Simulation summary

Crystal  Space group  Theory  Result
Cs₂NaTaSe₄  #70  r2SCAN+rVV10  quadrupole coupling size (Na) 2.77 MHz; highest NQR line (Na) 1.39 MHz; field gradient Vzz (Ta) -2.95 ×10²¹ V/m²; field gradient's asymmetry (Ta) 0.62; quadrupole coupling size (Ta) 226 MHz; highest NQR line (Ta) 46.6 MHz
Na₂Mn₂(C₂O₄)(SO₃)₂·2H₂O  #15  r2SCAN+U+rVV10  quadrupole coupling size (S) 35.7 MHz; highest NQR line (S) 17.9 MHz
CsBeAs  #12  r2SCAN+rVV10  quadrupole coupling size (Be) 1.08 MHz; highest NQR line (Be) 0.542 MHz; field gradient Vzz (As) 3.63 ×10²¹ V/m²; field gradient's asymmetry (As) 0.37; quadrupole coupling size (As) 27.3 MHz; highest NQR line (As) 14.0 MHz
Nb3MoRu  Cmcm  DFT (r2SCAN)  quadrupole coupling size (Ru) 16.9 MHz; highest NQR line (Ru) 4.58 MHz
CaMnRhSi2  I-4m2  DFT (r2SCAN)  quadrupole coupling size (Mn) 9.39 MHz; highest NQR line (Mn) 2.82 MHz; field gradient Vzz (Rh) 0.85 ×10²¹ V/m²; field gradient's asymmetry (Rh) 0.00; field gradient Vzz (Si) -1.69 ×10²¹ V/m²; field gradient's asymmetry (Si) 0.88
Sc₄Ni₂RuGa  #166  DFT (r2SCAN)  quadrupole coupling size (Ru) 15.4 MHz; highest NQR line (Ru) 4.62 MHz; field gradient Vzz (Ga) -0.17 ×10²¹ V/m²; field gradient's asymmetry (Ga) 0.00; quadrupole coupling size (Ga) 0.689 MHz; highest NQR line (Ga) 0.344 MHz
TlSnAsTe₃  #11  r2SCAN+rVV10  quadrupole coupling size (As) 107 MHz; highest NQR line (As) 54.0 MHz
BaSrZn2O2Te2  P3m1  DFT (r2SCAN)  quadrupole coupling size (Sr) 67.5 MHz; highest NQR line (Sr) 11.3 MHz